With r2SCAN, we obtain for Sb substituting for Ge in Hf2Ge (I4/mcm) (1 in 8) a unit cell dimension a of 6.628 angstrom, a cell parameter along the c axis of 5.334 angstrom, a mean distance between the dopant and its 10 nearest neighbours of 2.865 angstrom and a ΔV/V (per-atom volumes) of 1.756 %.
Calculations on Pt substituting for Ti in L12 TiAl3 (Pm-3m) (1 in 8) with r2SCAN yield a unit cell dimension a of 3.963 angstrom, a mean distance between the dopant and its 12 nearest neighbours of 2.843 angstrom and a ΔV/V (per-atom volumes) of 0.539 %.
With HSE06, we obtain for orthorhombic Hf3N4 (Pnma, orthorhombic) a unit cell dimension a of 9.771 angstrom, a lattice constant b of 3.238 angstrom, a cell parameter along the c axis of 10.69 angstrom, a density ρ of 11.61 g/cm3, a mean nearest-neighbour (NN) spacing of 2.113 angstrom and a mean nearest-neighbour (NN) distance of hafnium for a coordination number of 6 of 2.223 angstrom. When Hf3N4 (cubic (c-Hf3N4), I-43d) is measured, the density is 13.06 g/cm³.
With r2SCAN, we obtain for Sc substituting for Ti in TiNi2ZnAl4 (I4/mmm) (1 in 4) a unit cell dimension a of 3.935 angstrom, a cell parameter along the c axis of 14.20 angstrom, a mean distance between the dopant and its 12 nearest neighbours of 2.844 angstrom and a ΔV/V (per-atom volumes) of 1.615 %.
Calculations on I substituting for Te (site 2 of 7) in CdHg6Te7 (Cm) (1 in 21) with r2SCAN yield a unit cell dimension a of 15.52 angstrom, a lattice constant b of 4.675 angstrom, a cell parameter along the c axis of 13.96 angstrom, a mean distance between the dopant and its 4 nearest neighbours of 3.198 angstrom and a ΔV/V (per-atom volumes) of 1.372 %.
With r2SCAN, we obtain for orthorhombic ZrCuGa (Pnma, orthorhombic) a unit cell dimension a of 6.527 angstrom, a lattice constant b of 4.152 angstrom, a cell parameter along the c axis of 7.241 angstrom, a density ρ of 7.599 g/cm3, a mean nearest-neighbour (NN) spacing of 2.559 angstrom and a minimum distance between any two atoms of 2.422 angstrom.
With HSE06, we obtain for ZrRhSb (F-43m) a unit cell dimension a of 6.263 angstrom, a density ρ of 8.540 g/cm3, a mean nearest-neighbour (NN) spacing of 2.712 angstrom and a mean nearest-neighbour (NN) distance of antimony for a coordination number of 4 of 2.712 angstrom. In the lab, ZrRhSb (F-43m) shows a = 6.261 Å (MgAgAs type (half-Heusler)).
With r2SCAN, we obtain for Hg substituting for Ag in Ag2ZnSnS4 (I-42m) (1 in 8) a unit cell dimension a of 5.545 angstrom, a cell parameter along the c axis of 12.10 angstrom, a mean distance between the dopant and its 4 nearest neighbours of 2.586 angstrom and a ΔV/V (per-atom volumes) of 1.597 %.
With r2SCAN, we obtain for B_Ge in spinel Ni2GeO4 (1 in 4) a unit cell dimension a of 8.083 angstrom, a mean distance between the dopant and its 4 nearest neighbours of 1.537 angstrom and a ΔV/V (per-atom volumes) of -5.003 %.
With r2SCAN, we obtain for Nb_Ta in rhombohedral Ta2Mn3Ge (R-3m, rhombohedral) (1 in 8) a unit cell dimension a of 4.914 angstrom, a cell parameter along the c axis of 12.00 angstrom, a mean distance between the dopant and its 16 nearest neighbours of 2.914 angstrom and a ΔV/V (per-atom volumes) of 0.246 %.
Calculations on monoclinic ZrSnS2Se2 (C2/m, monoclinic) with r2SCAN+D3(BJ) yield a unit cell dimension a of 25.03 angstrom, a lattice constant b of 3.728 angstrom and a cell parameter along the c axis of 6.560 angstrom.
With r2SCAN, we obtain for Ge substituting for Al (site 2 of 7) in WAl4 (Cm) (1 in 24) a unit cell dimension a of 5.255 angstrom, a lattice constant b of 17.68 angstrom, a cell parameter along the c axis of 5.186 angstrom, a mean distance between the dopant and its 13 nearest neighbours of 2.903 angstrom and a ΔV/V (per-atom volumes) of -0.122 %.